LiI(100) on top of ScAuSn(100) / r2SCAN+rVV10 / work of separation: 0.38 J/m² / shortest distance across: 2.76 Å / interface dipole: -0.86 eV
AlSb(110)/CuGaTe2(110) interface / r2SCAN+rVV10 / valence offset (film less substrate): -0.15 eV
P-3m1 Ag2F(01-11) on Cc Cu2SiS3(010) / r2SCAN+rVV10 with HSE06 band edges (remark: this method failed a lab check: a barrier's change between two metals on one substrate) / electron barrier: 1.70 eV / hole barrier: 0.81 eV
K2NiF4-structured Sr2TiO4(001) with a Co(0001) overlayer / r2SCAN+rVV10 (remark: this method failed a lab check: a work of adhesion's change between two substrates) / work of separation: 1.13 J/m² / work of adhesion (at most twice the metal's surface energy): 1.13 J/m² / contact angle: 124 degrees